When Zr2CuAs2 in P63/mmc is calculated with DFT-r2SCAN, the formation energy is -0.92 eV per atom.
We ran PET-OMAD-S (machine-learned potential) on Pb1 Sn1 W6 in Pm-3 ((1,1) superlattice) and found that its formation energy is 0.57 eV per atom.
When Ba2TaNbO6 in P4/mmm (1 + 1 superlattice) is calculated with rSCAN (remark: doubtful: it includes the strain energy of another functional's geometry), the formation energy is -3.19 eV per atom.
When Cs5 K1 Sb2 in P-6m2 is calculated with DFT-r2SCAN, the formation energy is -0.53 eV per atom.